Computed values

Formula, Symmetry, measured, Method, Remark, Formation energy [eV per atom]
cubic TiO (titanium(II) oxide), Fm-3m, "formation enthalpy -517 kJ/mol, or -2.68 eV/atom (NaCl type)", mBEEF, -, -2.38
AgSi2As3, Cc, -, r²SCAN, -, -0.02
cubic CrSi (chromium monosilicide), Pm-3m, "CrSi (P213): formation enthalpy -53.3 kJ/mol (298 K, Knudsen effusion mass spectrometry)", PET-OMat-S (machine-learned potential), -, -0.06
hexagonal RuN₃O₃I, P6₃mc, -, r2SCAN+D3(BJ), -, -0.11
monoclinic ScInSe₃, P2₁/m, -, LDA, doubtful: it includes the strain energy of another functional's geometry, -1.09
hexagonal HfTi₂C₂, P6₃/mmc, -, rSCAN, doubtful: it includes the strain energy of another functional's geometry, -0.86
tetragonal V₃Mo₄, I4/mmm, -, PET-OMAD-S (machine-learned potential), -, -0.13
trigonal TaMoSi₃C₅, P3m1, -, HSE06, doubtful: it includes the strain energy of another functional's geometry, 0.03